Computed values

Task: estimate the r2SCAN+rVV10 result for orthorhombic BaCuScSe2Te in No. 63.
Answer: DOS effective mass md* of the conduction band 0.94 mₑ, conduction-band effective DOS at 300 K 2.3e+19 per cm³, energy of the next conduction band above the lowest one 0.21 eV, effective mass of a hole (m*h) 0.44 mₑ, valence band DOS mass 0.61 mₑ and effective valence band density of states (300 K) 1.2e+19 per cm³

Task: estimate the r2SCAN meta-GGA result for monoclinic Ag3Cu2In4 in No. 12.
Answer: real relative permittivity (n² − k²) at 633 nm -18 and imaginary permittivity ε″ at 633 nm 18